DFT results

compound; symmetry; system; theory; remark; result
Ga3 La4; R-3, rhombohedral; -; r2SCAN meta-GGA; -; "electronic density of states near the Fermi level (within about 0.4 eV) 0.935 states/eV per atom; G_VRH 11.57 GPa; Hill Young's modulus E_H 31.71 GPa; elastic constant C11 76.50 GPa; elastic constant C12 35.39 GPa; elastic constant C13 37.72 GPa"
Mg3 S1 Te2; Imm2, orthorhombic; -; EV93; -; effective mass of electrons 0.26 m_0
Mo2 Sb3; R-3c, rhombohedral; -; HSE06 hybrid DFT; doubtful: it includes the strain energy of another functional's geometry; formation energy 0.22 eV per atom
In1 N2 Si1 Ti4; P-6m2, hexagonal; -; r2SCAN+rVV10; -; electronic density of states near the Fermi level (within about 0.2 eV) 0.508 states/eV per atom
HgZn3Se3Te; R3m; -; PBE0; -; computed band gap E_g 1.74 eV
As1 Cr1 S4; -; ultrathin sheet; rev-vdW-DF2; -; largest on-site spin moment 2.053 Bohr magnetons
In2 Pt3; P63/mmc, hexagonal; -; DFT (PBEsol); -; electronic density of states near the Fermi level (within about 0.4 eV) 0.213 states/eV per atom
C8H9IN2O3; P-1, triclinic; -; r2SCAN+D4; -; formation energy -0.37 eV per atom
Ni3 Sn4; P-3m1, trigonal; same cell size and shape as Ge3Sn4; r2SCAN meta-GGA; -; "average distance from each atom to its closest neighbor 2.542 angstrom; ⟨d_NN⟩ (Ni site, 6-fold coordination) 2.584 angstrom"
Cu1 F6 Rb1; R-3, rhombohedral; -; DFT (PBEsol); -; formation energy -1.45 eV per atom
Al3 Ca2 Mg1 Ni4; P-4m2, tetragonal; uniaxial [001] strain of -0.8%; v2-sregTM; doubtful; electronic density of states near the Fermi level (within about 0.2 eV) 0.569 states/eV per atom
Pb2SnSiAs4; I-4; -; HSE06 hybrid DFT; -; computed smallest direct gap 0.641 eV